compound, system, method, remark, transition level above valence band of Al0.25Ga0.75N (+3/+2) [eV]
N vacancy near the interface of Si₃N₄ on the polar faces of Al₀.₂₅Ga₀.₇₅N, "1.8 Å into the amorphous Si3N4 from interface 2, the N face, (000-1), of Al0.25Ga0.75N against Si3N4, at a site bonded to 3 Si", TASK, one site in one model; the glass itself may hold the carrier; the same calculation in HSE06 missed its lab check, 0.79